{"formula": "Pd₂SnBi", "sg": "Pmmn", "xc": "r²SCAN+rVV10", "magnetic moment per atom [μB per atom]": 0.00}
{"formula": "WAl", "sg": "P4/nmm", "xc": "r²SCAN", "ρ_calc [g cm⁻³]": 11.44, "decomposition energy (negative if stable) [meV atom⁻¹]": 28, "energy of cohesion [eV/atom]": 5.91, "total DOS at the Fermi energy [per eV per atom]": 0.40}
{"formula": "CuZn₂GaS₄", "sg": "I4̄2m", "xc": "HSE06", "computed smallest direct band-gap energy Eg,dir [eV]": 2.63}
{"formula": "ScInS₃", "sg": "Cmc2₁", "xc": "r²SCAN+rVV10", "bulk modulus B [GPa]": 40}
{"formula": "RbPt₂Se₃", "sg": "R3̄m", "xc": "HSE06", "computed VBM–CBM gap [eV]": 1.72}
{"formula": "Ca₂HgZnS₄ (101) surface", "sg": "I4̄2m", "xc": "r²SCAN", "surface energy σ [J/m²]": 0.38}
{"formula": "double perovskite La₂ZnIrO₆", "xc": "r²SCAN", "remark": "the magnetic order is undecided", "magnetic moment per atom [μB per atom]": 0.10}
{"formula": "Y6PoO12", "sg": "R-3", "xc": "r²SCAN+rVV10", "maximum acousto-optic figure of merit M2 for longitudinal waves [10⁻¹⁵ s³/kg]": 0.21, "max. Brillouin FOM (n⁷p²/ρv) [10⁻⁹ m² s/kg]": 19.1, "max. stress optical coefficient (SOC) [per TPa]": 3.67}
{"formula": "Sc₆Zr₂N", "sg": "C2/c", "xc": "r²SCAN", "bulk modulus B [GPa]": 75}
{"formula": "C40 TaSi₂ (101̄0) surface", "xc": "r²SCAN+rVV10", "surface energy σ [J/m²]": 2.67}
{"formula": "Cs₃KHg₂F₉", "sg": "P3̄m1", "xc": "r²SCAN+rVV10", "ρ_calc [g cm⁻³]": 5.73, "decomposition energy (negative if stable) [meV atom⁻¹]": 7, "energy of cohesion [eV/atom]": 3.21, "total DOS at the Fermi energy [per eV per atom]": 0.19}
{"formula": "CuGePS", "sg": "Pca2₁", "xc": "r²SCANh", "high-frequency relative permittivity": 10.02, "min. optical phonon freq. (Γ point) [cm⁻¹]": 69, "highest zone-centre phonon wavenumber with the longitudinal-optical (LO) correction [cm⁻¹]": 411}
{"formula": "Cu₂CdCl₄", "sg": "I4̄2m", "case": "temperature: 900, bands: hse06, carriers: electrons, doping: 19", "xc": "phonons at Γ and the response to a field (r²SCAN)", "static relative permittivity supplied to AMSET": 6.6, "effective PO phonon energy ħω_PO [meV]": 20}
{"formula": "CaZnSn₂As₄", "sg": "I4̄", "xc": "r²SCAN+rVV10, from the elastic constants", "vL (polycrystal) [km/s]": 3.91, "polycrystalline transverse sound velocity [km/s]": 1.72, "Debye temperature θD calculated from elastic constants [K]": 189}
{"formula": "GdNiSi₃", "sg": "Cmmm", "xc": "r²SCAN+rVV10", "bulk modulus B [GPa]": 129}
{"formula": "ScZrN", "sg": "P6̄m2", "xc": "r²SCAN", "shear modulus μ [GPa]": 68, "Young's modulus [GPa]": 172}
{"formula": "LiNd2S3", "sg": "C2/m", "xc": "r²SCAN", "bulk modulus B [GPa]": 63}
{"formula": "SnO", "sg": "Cmcm", "xc": "HSE06, on the structure from r²SCAN+rVV10, of the electrons alone, at long wavelengths", "Δn (HSE06)": 0.399, "n (HSE06)": 2.607, "measured": "SnO (P4/nmm): refractive index 2.78 (at 589 nm)"}
{"formula": "BiGeTe₃", "sg": "R3̄", "xc": "r²SCAN+D4", "average volume per atom [Å^3/atom]": 34.4}
{"formula": "ordered Cd₀.₅Zn₀.₅Te", "sg": "I4̄2d", "xc": "HSE06+D3", "average volume per atom [Å^3/atom]": 30.3}
{"formula": "HfZrO", "sg": "P21/c", "xc": "linear response in r²SCAN", "λep": 0.25}
{"formula": "SrTiN₂", "sg": "P4/nmm", "xc": "AMSET without the carriers' screening of phonons (r²SCAN's bands fitted to HSE06's, with spin-orbit coupling)", "relative contribution of polar optical phonons to hole scattering in the pure crystal at 900 K [%]": 96, "best-to-worst-axis S²σ ratio at 900 K from AMSET, at the hole concentration that maximises the best-axis S²σ": 5.2, "AMSET best-axis power factor S²σ at optimal hole doping at 900 K [μW/(cm K²)]": 33.7, "p-type conductivity at p = 10¹⁹ cm⁻³ and 900 K (AMSET) [S/cm]": 9, "AMSET-calculated mobility at 900 K for a hole concentration of 10¹⁹ cm⁻³ [cm² V⁻¹ s⁻¹]": 6}
{"formula": "MnFe₁₄Al (131) surface", "sg": "Cmmm", "xc": "r²SCAN", "surface energy σ [J/m²]": 2.47}
{"formula": "Bi10Te3", "sg": "R-3m", "xc": "r²SCAN+D4", "heat of formation [eV/atom]": -0.10}
{"formula": "Bi₁₂O₁₆(AsO₄)", "sg": "I23", "xc": "r²SCAN", "magnetic moment per atom [μB per atom]": 0.00}
{"formula": "Cs₂AgSbCl₆ double perovskite (110) surface", "sg": "Fm3̄m", "xc": "r²SCAN+rVV10", "surface energy σ [J/m²]": 0.30}
{"formula": "PdTl₂", "sg": "I4/mcm", "xc": "r²SCAN", "shear modulus μ [GPa]": 18, "Young's modulus [GPa]": 49}
{"formula": "BaCaSn", "sg": "Pnma", "xc": "r²SCAN+rVV10", "κph,a (300 K, r2SCAN BTE) [W/(m K)]": 1.63, "component of the lattice thermal conductivity tensor along b at 300 K (DFT-r2SCAN, BTE) [W/(m K)]": 1.98, "κph ∥ c (300 K, BTE, r2SCAN) [W/(m K)]": 1.66, "mean free path above which phonons carry half of the heat at 300 K (Boltzmann transport, r²SCAN) [nm]": 27.5, "isotopically pure average lattice thermal conductivity at 300 K (r2SCAN, BTE) [W/(m K)]": 1.78, "four-phonon scattering fraction for heat-carrying modes at 300 K from the Boltzmann transport equation with r2SCAN [%]": 10.2}
{"formula": "Ag2ZnSnTe4", "sg": "I-4", "case": "temperature: 300", "xc": "PBEsol", "PBEsol-BTE ratio of four-phonon to total scattering for heat-transporting modes at T = 300 K [%]": 26.1, "mean free path at which the normalised cumulative κph reaches 0.5 at 300 K in PBEsol BTE calculations [nm]": 115.1}
{"formula": "La3AlO6", "sg": "Cmc21", "case": "temperature: 300", "xc": "Boltzmann equation in the hybrid HSE06", "HSE06-BTE ⟨κl⟩ at 300 K [W/(m K)]": 2.67, "lattice thermal conductivity along the least conductive direction at 300 K (BTE, HSE06) [W/(m K)]": 1.81, "ratio of maximum to minimum directional lattice thermal conductivity at 300 K from the Boltzmann transport equation with HSE06": 2.05, "HSE06-BTE average phonon linewidth normalized by frequency at 300 K [%]": 2.80, "off-diagonal share of the lattice thermal conductivity at 300 K in an HSE06 BTE calculation [%]": 15.29}
{"formula": "CdGeP₂ chalcopyrite", "xc": "r²SCAN", "heat of formation [eV/atom]": -0.17, "measured": "formation enthalpy -97.2 kJ/mol, or -0.252 eV/atom"}
{"formula": "Ti2V2C3", "sg": "C2/m", "xc": "r²SCAN", "plasma frequency anisotropy ωp,mid/ωp,max along the principal axes": 0.82, "solar absorptance αs (flat surface) [%]": 47, "visible light transmittance of a film 10 nm thick [%]": 27, "−Re(ε)/Im(ε) at a wavelength of 633 nm": 0.00, "reflectance R at λ = 633 nm [%]": 51, "polarised reflectance contrast ΔR at 633 nm [points]": 2}